{"compound": "Ag₂Cu₆NiRh₃", "space_group": "I4mm, no. 107", "method": "r2SCAN meta-GGA", "mass per unit volume [g/cm3]": 10.23, "average nearest-neighbour interatomic distance [Å]": 2.582, "cell parameter a [Å]": 3.816, "c [Å]": 21.51, "average distance between Rh and its 12 nearest neighbours [Å]": 2.618, "average distance between Ni and its 12 nearest neighbours [Å]": 2.590}
{"compound": "Al₂BaTe₄", "space_group": "P4/nbm, no. 125", "system": "(1 0 0)-oriented surface, film thickness 8.4 Å", "method": "r2SCAN meta-GGA", "surface energy γ [J m-2]": 0.2}
{"compound": "Al₆PtRh₅", "space_group": "Cmmm, no. 65", "system": "V_Rh⁰ center (site 3 of 3), 36-site supercell", "method": "HSE06 hybrid DFT", "density of electronic states g(E) within roughly 0.4 eV on either side of the Fermi level [states/eV per atom]": 0.234}
{"compound": "C₄CrHf₂Ti", "space_group": "C2/m, no. 12", "method": "DFT (PBEsol)", "smallest interatomic separation [Å]": 2.121}
{"compound": "CaGa₂PdPt", "space_group": "P4/nmm, no. 129", "system": "(1 0 0)-oriented surface, film thickness 8.2 Å", "method": "r²SCAN+SOC", "surface energy γ [J m-2]": 1.1}
{"compound": "ScAlAs2S8", "space_group": "P-4", "method": "PET-OMat-S (machine-learned potential)", "remark": "doubtful: the cell and its end members may not have kept one structure", "mixing energy relative to ScAsS₄ and AlAsS₄ in the I4̄ structure [meV atom⁻¹]": 7.940}
{"compound": "Ba2Bi", "space_group": "I4/mmm", "method": "PET-OMat-S (machine-learned potential)", "cell volume per atom [Å^3/atom]": 46}
{"compound": "LaZn5Ga2", "space_group": "Immm", "system": "Al substituting for Ga, 1 in 8", "method": "r2SCAN meta-GGA", "density of electronic states g(E) within roughly 0.4 eV on either side of the Fermi level [states/eV per atom]": 0.267}
{"compound": "Sr8BiSb2AsBr4", "space_group": "Pm", "method": "r²SCAN+D4", "remark": "doubtful: it includes the strain energy of another functional's geometry", "mixing energy relative to Sr₄SbAsBr₂ and Sr₄BiSbBr₂ in the P21/m structure [meV atom⁻¹]": 0.907}
{"compound": "Al₅GaP₆", "space_group": "R3, no. 146", "system": "Pb_Al center (site 2 of 3), sublattice concentration 1/20", "method": "HSE06 hybrid DFT", "calculated largest energy gap near the Fermi level [eV]": 1.254, "calculated energy of the lowest unoccupied state relative to the highest occupied state [eV]": 0.297, "net spin magnetisation per cell [μ_B]": 1, "maximum local spin moment [μ_B]": 0.110}
{"compound": "FeGeSc", "space_group": "P4/nmm, no. 129", "system": "Pt_Fe center, sublattice concentration 1/8", "method": "r2SCAN meta-GGA", "density of electronic states g(E) within roughly 0.4 eV on either side of the Fermi level [states/eV per atom]": 0.589, "spin polarization P close to the Fermi level [%]": -38.04, "net spin magnetisation per cell [μ_B]": 19.99, "maximum local spin moment [μ_B]": 2.953}
{"compound": "Ag₂SrZn", "space_group": "R3m, no. 160", "system": "(112̄0)-oriented surface, film thickness 6.8 Å", "method": "MS-B86bl", "remark": "doubtful: the cells may differ in a second way, such as a distortion that only some of them made, so their differences needn't come from the stated change", "work function Φ [eV]": 2.8}